Q: What does GGA-PBEsol give for cotunnite-type SrCl2?
A: The mass density is 3.524 g/cc, the mean NN distance is 2.937 Å, the unit cell dimension a is 7.460 Å, the unit-cell parameter b is 4.487 Å, the lattice parameter c is 8.927 Å and the Sr-site bond length averaged over the 7 nearest neighbours is 2.970 Å.
In experiments on SrCl2 (Fm-3m), the density is 3.05 g/cm³ (288 to 298 K).

Q: What does r²SCAN give for WMoO6 [Amm2]?
A: The calculated E_gap is 1.85 eV.

Task: estimate the PET-OMAD-S+D3(BJ) (machine-learned potential) result for PbCdSSe [P-6m2] (at 1.5 GPa).
Answer: atomic volume 28.3 Å³/atom

Task: estimate the PBE+D3(BJ) result for ZrPtP2Cl2 [Pm] (+0.5% uniaxial strain along [100]).
Answer: maximum first-shell P–neighbour separation r_max 2.738 Å and average Poisson strain -0.256 %